At the r2SCAN level, Pd2Pt6In in Imm2 shows a lattice parameter a of 3.933 angstrom, a b-axis length of 8.432 angstrom, a length of lattice vector c of 8.443 angstrom, a volumetric mass density of 17.77 g/cm³ and a mean nearest-neighbour (NN) spacing of 2.785 angstrom.

At the HSE06 level, MgCd6ZnS8 in P-42m (at 1 GPa) shows a lattice parameter a of 5.767 angstrom, a length of lattice vector c of 11.54 angstrom, a volumetric mass density of 4.414 g/cm³, a mean nearest-neighbour (NN) spacing of 2.450 angstrom, a d_min(S–first shell) of 2.359 angstrom and a first-shell S bond distance (max.) of 2.536 angstrom.

At the r2SCAN level, Mo3CAs in Cmcm (+0.5% biaxial strain in the (001) plane) shows a lattice parameter a of 3.148 angstrom, a b-axis length of 10.99 angstrom, a length of lattice vector c of 7.932 angstrom, a volumetric mass density of 9.069 g/cm³, a mean nearest-neighbour (NN) spacing of 2.193 angstrom and a d_min(Mo–first shell) of 2.049 angstrom.

At the PBEsol level, MnAl in P4/mmm (-2.25% uniaxial strain along [001]) shows a lattice parameter a of 2.748 angstrom, a length of lattice vector c of 3.360 angstrom, a volumetric mass density of 5.362 g/cm³, a mean nearest-neighbour (NN) spacing of 2.569 angstrom, a d_min(Mn–first shell) of 2.569 angstrom and a first-shell Mn bond distance (max.) of 2.748 angstrom. Experiment gives unstrained MnAl (τ (L1_0), P4/mmm) a density of 5.2 g/cm³. Experiment gives unstrained MnAl (τ, tetragonally distorted CsCl type, P4/mmm) a = 2.77, c = 3.54 Å.